diamond cubic Si (space group Fd$\bar{3}$m, #227), nearest-neighbor B$_\text{Si}$–In$_\text{Si}$ pair, charge -1, spin 1/2, about C3v symmetry, nucleus: Si with 4 Si at 2.36 Å, 6.33 Å from the atom with the most spin, mean of 3 alike; DD-PBE0 on HSE06 geometries (remark: the isotropic part lacks core polarization); isotropic ²⁹Si hyperfine coupling a: -2.24 MHz; axial ²⁹Si hyperfine coupling b (A∥ = a + 2b): -1.51 MHz